Calculated properties

AlB3As4 in R3m, on the lattice of AlB3P4 by HSE06 hybrid DFT => density of states within about 0.2 eV of the Fermi level 0.057 states/eV per atom
Ti2NbIr in Ama2, no. 40 by r2SCAN+D3(BJ)-ATM => density of states within about 0.2 eV of the Fermi level 0.951 states/eV per atom